DFT results

[DFT-PBEsol] ZrSn3S8 (R-3m) (remark: without LO-TO splitting): highest zone-center phonon = 323 cm⁻¹
[DFT-PBEsol] Ca2GeSe4 (Ama2, No. 40): formation energy = -1.24 eV per atom
[PET-MAD-S 1.6+D3(BJ) (machine-learned potential)] cinnabar-type CdTe (P3121), -0.5% uniaxial strain along [1-100]: lowest optical phonon at the zone centre (negative if imaginary) = 22.71 cm⁻¹
[DFT-PBEsol] CsSnSb (R3m, No. 160) (remark: doubtful: the gap is so narrow that the bands may be inverted): hole mass (harmonic mean over directions) = 0.184 m_e
[PET-OMAD-S (machine-learned potential)] antiperovskite Sr3PbO (Pm-3m): lowest optical phonon at the zone centre (negative if imaginary) = 70.20 cm⁻¹
[LAK] Ba3Mg3AsP2H3 (R3): volume = 22.3 Å³ per atom
[r2SCAN-L] SrCa2PbTe4 (P2/m, No. 10): volume = 34.2 Å³ per atom
[DFT-r2SCAN] AlB4N3P2 (R3m, No. 160) (remark: without LO-TO splitting): highest zone-center phonon = 1116 cm⁻¹
[DFT-HSE06] Sn2Ge3SeTe4 (Imm2, No. 44): volume = 28.8 Å³ per atom
[PET-OMat-S (machine-learned potential)] YTiWIr2 (I-4m2): volume = 19.6 Å³ per atom
[r2SCAN+D3(BJ)-ATM] SrAg2Ga (R-3m), -0.8% uniaxial strain along [1-100]: density of states within about 0.2 eV of the Fermi level = 0.466 states/eV per atom, mean Fermi velocity = 7.060 10⁵ m/s, energy relative to the unstrained cell = 0.428 meV/atom, uniaxial stress, positive in tension = -0.664 GPa
[PET-OMat-S (machine-learned potential)] BaSr3C8 (C2, No. 5): bulk modulus = 44 GPa